Simulation summary

## wurtzite AlN [No. 186], B incorporated on the Al sublattice complexed with H at an interstitial site, μ_tot(q = 0) = 1 μB, μ_tot(q = -1) = 0 μB, q = 0 in a metastable atomic configuration
HISS results
remark: one charge is never the lowest (negative U); such values missed their lab check
vertical emission energy if radiative (electron capture at charge 0): 3.27 eV
vertical photoionization energy (electron release from charge -1): 5.12 eV
vertical emission energy if radiative (hole capture at charge -1): 1.50 eV
vertical photoionization energy (hole release from charge 0): 3.35 eV

## m-HfO2, Y incorporated on the Hf sublattice complexed with H at an interstitial site, overall spin moment 0 μB when the defect charge is 0, 1 μB when it is -1
HISS results
remark: one charge is never the lowest (negative U); the host also self-traps holes; such values missed their lab check
vertical emission energy if radiative (hole capture at charge -1): 5.21 eV

## alpha-quartz SiO2 [P3221], Ge on Si's site next to interstitial Na, net spin 1 μB at charge 0 and 0 μB at charge -1, in a metastable form at charge 0
HISS results
remark: it has rearranged away from the named sites; one charge is never the lowest (negative U); such values missed their lab check
vertical emission energy if radiative (electron capture at charge 0): 2.70 eV
vertical photoionization energy (electron release from charge -1): 5.65 eV
vertical emission energy if radiative (hole capture at charge -1): 3.32 eV
vertical photoionization energy (hole release from charge 0): 6.27 eV